alpha-Al2O3 (space group R-3c), C on O's site next to a vacancy of O, net spin 1 μB at charge +3 and 0 μB at charge +2; hybrid DFT (HSE06) (remark: it has rearranged away from the named sites; one charge is never the lowest (negative U); such values missed their lab check); Franck–Condon energy EFC in final charge state +3, from the ground-state geometry of initial charge state +2 1.53 eV; S (q = +3, from the q = +2 geometry) 22; effective phonon energy ħΩ in charge state +3, along the +3/+2 configuration coordinate 61 meV; Franck–Condon energy EFC in final charge state +2, from the ground-state geometry of initial charge state +3 1.59 eV; S (q = +2, from the q = +3 geometry) 23; effective phonon energy ħΩ in charge state +2, along the +3/+2 configuration coordinate 61 meV
HfO2 (space group Pca21), interstitial O, net spin 1 μB at charge -1 and 0 μB at charge -2; hybrid DFT (HSE06) (remark: one charge is never the lowest (negative U); such values missed their lab check); Franck–Condon energy EFC in final charge state -1, from the ground-state geometry of initial charge state -2 1.46 eV; S (q = -1, from the q = -2 geometry) 46; effective phonon energy ħΩ in charge state -1, along the -1/-2 configuration coordinate 28 meV; Franck–Condon energy EFC in final charge state -2, from the ground-state geometry of initial charge state -1 1.85 eV; S (q = -2, from the q = -1 geometry) 52; effective phonon energy ħΩ in charge state -2, along the -1/-2 configuration coordinate 32 meV